{"formula": "missing O atom with 2 H atoms added, near the boundary of amorphous SiO2 on amorphous InGaZnO4", "case": "2.2 Å into the amorphous InGaZnO4 from interface 1", "xc": "HISS", "remark": "one site in one model; a metastable level in HSE06; the passivant doesn't stay bonded at the defect; includes a wider rearrangement of the stack; the same calculation in HSE06 missed its lab check", "transition level above valence band of amorphous InGaZnO4 (+3/+2) [eV]": 2.32}
{"formula": "an O vacancy with added 2 H near the interface of amorphous Al2O3 on amorphous InGaZnO4", "case": "1.6 Å into the amorphous InGaZnO4 from interface 2", "xc": "DFT-r2SCAN", "remark": "one site in one model; a metastable level in HSE06; the glass itself may hold the carrier; the passivant doesn't stay bonded at the defect; the same calculation in HSE06 missed its lab check", "transition level above valence band of amorphous InGaZnO4 (+1/0) [eV]": 1.23}
{"formula": "tungsten on the gallium site near the interface of a-HfO2 on a-InGaZnO4", "case": "2.8 Å into the amorphous InGaZnO4 from interface 1", "xc": "HISS", "remark": "one site in one model; the glass itself may hold the carrier; the same calculation in HSE06 missed its lab check", "transition level above valence band of amorphous InGaZnO4 (+3/+1) [eV]": 3.25}